Computed values

Q: What does PBE0 give for SiGe (Pmma)?
A: The calculated widest gap near the Fermi level is 1.611 eV and the calculated gap between filled and empty levels is 1.611 eV.
In the lab, Si0.5Ge0.5 (alloy, amorphous) shows an optical gap of 1.43 eV (film, hydrogenated a-Si,Ge:H, about 50 at.% Ge, magnetron sputtered, Tauc plot).

Task: estimate the DFT (LDA) result for the (10-10) surface of TaGeC2 (P63mc) (8.4 Å film).
Answer: surface energy 1.8 J/m²